Q: What does DFT (r2SCAN) give for Ga3AlNAs3 [Pm] (-0.5% biaxial strain in the (001) plane)?
A: The longest center-to-vertex distance in the As coordination polyhedron is 2.562 Å and the perpendicular strain ε⊥ along the (001) normal is 0.286 %.